Computed values

r²SCAN run on CoAg5 (Cmmm) (remark: not the ground state) finished: net magnetization = 0.3 Bohr magnetons per atom